Computed values

crystal; symmetry; theory; conduction-band effective mass [mₑ]
MgZn₂As₂; P3̄m1, no. 164; r2SCAN meta-GGA; 0.19
CaSnN2; R-3m; r2SCAN meta-GGA; 0.22
ordered SnTe₀.₂₅Se₀.₇₅; Pm, no. 6; r2SCAN meta-GGA; 0.20
K₃Au₃Bi₂; R3̄m, no. 166; r2SCAN+rVV10; 0.19
ordered SrSn₀.₅Ge₀.₅O₃; I4/m, no. 87; r2SCAN meta-GGA; 0.29
half-Heusler ZrIrSb; -; r2SCAN+rVV10; 0.44
InGa3Se4; R3m; r2SCAN+rVV10; 0.15
KCdPS₄; I4̄, no. 82; r2SCAN+rVV10; 0.67
zircon-type LuAsO₄; -; r2SCAN meta-GGA; 0.44
BaMnSbF; P4/nmm, no. 129; r2SCAN meta-GGA; 2.11
SrZnO2; I-42d; r2SCAN meta-GGA; 0.37
Ruddlesden–Popper Cs2SnI2Cl2; I4/mmm; r2SCAN+rVV10; 0.36
HfSeS₂; P2₁/m, no. 11; r2SCAN+D4; 0.37
CuHgSeI; Pna2₁, no. 33; r2SCAN+rVV10; 0.23
Ba2Mn2SbAsF2; P4mm; r2SCAN meta-GGA; 2.42
CuIn₂Se₃I; P1, no. 1; r2SCAN+rVV10; 0.17